Simulation summary

DFT-PBEsol run on Na5CuO2Te (P4/mmm, No. 123) finished: ΘD (elastic) = 277.9 K